SevenNet-0 (machine-learned potential) gives YNi3B2 [P6/mmm] a lowest optical phonon at the zone centre (negative if imaginary) of 138.0 cm⁻¹.